{"formula": "rhombohedral Hf3TiN4", "sg": "#166", "xc": "DFT (LDA)", "average DOS within approximately ±0.2 eV of the Fermi level [states/eV per atom]": 0.324}
{"formula": "tetragonal CoNiSi4", "sg": "#123", "xc": "WC+SOC", "average DOS within approximately ±0.2 eV of the Fermi level [states/eV per atom]": 0.188}
{"formula": "rhombohedral AgInSSe", "sg": "#160", "xc": "DFT (PBEsol)", "average DOS within approximately ±0.2 eV of the Fermi level [states/eV per atom]": 0.265, "Fermi velocity averaged over the Fermi surface [10⁵ m/s]": 4.071}
{"formula": "monoclinic Au3Cd2", "sg": "#12", "case": "-0.5% uniaxial strain along [010]", "xc": "DFT (PBE)", "average DOS within approximately ±0.2 eV of the Fermi level [states/eV per atom]": 0.259}
{"formula": "cubic Y3ScCu4", "sg": "#229", "case": "+1% biaxial strain in the (111) plane", "xc": "DFT (PBE)", "average DOS within approximately ±0.2 eV of the Fermi level [states/eV per atom]": 0.666, "E(ε) − E(0) [meV/atom]": 1.733, "average in-plane stress (σ_xx + σ_yy)/2 (tensile > 0) [GPa]": 1.343}
{"formula": "trigonal Sn2SSe3", "sg": "#156", "case": "on the lattice of W2SSe3", "xc": "optB86b-vdW", "average DOS within approximately ±0.2 eV of the Fermi level [states/eV per atom]": 0.556}
{"formula": "hexagonal Ru2C3", "sg": "#194", "xc": "DFT (PBE)", "average DOS within approximately ±0.2 eV of the Fermi level [states/eV per atom]": 0.595}
{"formula": "tetragonal In3La", "sg": "#123", "case": "on the lattice of Li3La", "xc": "DFT (PBE)", "remark": "doubtful", "average DOS within approximately ±0.2 eV of the Fermi level [states/eV per atom]": 0.683, "Fermi velocity averaged over the Fermi surface [10⁵ m/s]": 5.149}